## Ga$_2$NbZr$_3$ in Fmm2
MACE-MPA-0 (machine-learned potential) results
mean atomic volume: 19.5 Å³ per atom